{"formula": "Sc2NbWC3H", "sg": "R3m, No. 160", "case": "compare: mixture", "xc": "BEEF-vdW", "formation energy calculated with the BEEF-vdW functional [eV per atom]": -0.515, "Bayesian error estimate for the energy of formation (BEEF-vdW) [eV per atom]": 0.151, "uncertainty in the energy above the competing-phase mixture [meV atom⁻¹]": 13, "share of ensemble functionals that energetically favor it over the mixture of competing phases [%]": 28}
{"formula": "B2 Dy1 Tc1", "sg": "Pnma, No. 62", "case": "compare: mixture", "xc": "BEEF-vdW", "formation energy calculated with the BEEF-vdW functional [eV per atom]": -0.574, "Bayesian error estimate for the energy of formation (BEEF-vdW) [eV per atom]": 0.061, "uncertainty in the energy above the competing-phase mixture [meV atom⁻¹]": 26, "share of ensemble functionals that energetically favor it over the mixture of competing phases [%]": 89}